Calculated properties

Within HSE06-D3(BJ)//r2SCAN+rVV10, the reaction [CHO2]* + Ru(tmm)(CO)3 → [CHO2]Ru(tmm)(CO)2* + CO (Ru(tmm)(CO)3 = tricarbonyl(trimethylenemethane)ruthenium) at a full inhibitor layer of HCOOH (bound by HCOOH + OH* → CHO2* + H2O; 4.1 per nm²), less one molecule per cell, on non-crystalline SiO2 with 4.1 surface OH groups per square nanometer (slab cell with a surface area of 1.45 nm²) (remark: not checked against measurements; an unconfirmed saddle; one patch of a glass that a learned potential made; the slab has a lower form) is found to have a transition-state energy relative to the separated reactants of 1.19 eV and a surface reaction barrier starting from the adsorbed state of 1.78 eV. A Ga atom (bonded to 4 O; 3.00 Å from the defect) at an O vacancy holding one H (charge +1; as H on metal; the missing O was bonded to 2 Ga and 1 Zn; nearest metals Ga at 1.9 Å, Zn at 2.4 Å, Ga at 2.9 Å, Ga at 3.0 Å and In at 3.5 Å) in am-InGaZnO4 was studied in LAK on r2SCAN geometries (remark: such values missed their lab check; a learned potential made the glass), where its nuclear quadrupole coupling constant C_Q of ⁷¹Ga equals 13.2 MHz. HfCl4 on Si(111) whose top Si atoms each carry one F (coverage 0.87 per nm², reacted: split into HfFCl3 (with F from the surface, on F) and Cl (on Si), 1 Hf-Cl bond opened) was studied in ωB97M-V//r2SCAN+rVV10 (remark: not checked against measurements; an idealized termination; other products may be lower), where its adsorption energy with surface reaction, referenced to the gas-phase molecule (exothermic negative) equals -0.60 eV. The Sn-vacancy pair (SnHf–VO) in monoclinic HfO2 (O site type: 3 × Hf at mean 2.08 Å, spin polarization 0 μB at q = 0 and 1 μB at q = -1) was studied in HISS (remark: this method missed its lab check), where its charge-state transition level (0/-) referenced to the VBM equals 5.36 eV and its charge-state transition level (0/-) under the CBM equals 1.22 eV. Within rev-vdW-DF2, flake-C13 adsorbed on Ru(0001) (flake-C13: three fused rings of six bare carbon atoms, around one that they share) is found to have a shortest C–Ru bond length between adsorbate and surface of 1.98 Å and a longest C–C bond in the adsorbed species of 1.49 Å. the gas-phase reaction BH2(tBu) → BH3 + Me2C=CH2 was studied in CCSD(T)//PBE0-D3(BJ) (remark: not checked against measurements), where its reaction enthalpy change, ΔH_rxn (298 K) equals 109.8 kJ mol⁻¹. the gas-phase dissociative electron attachment e⁻ + Co(OH)2 → Co(OH)⁻ + OH was studied in B2GP-PLYP-D3(BJ)//ωB97X-D3(BJ) (remark: not checked against measurements), where its reaction threshold energy from thermochemistry at 0 K equals 3.24 eV.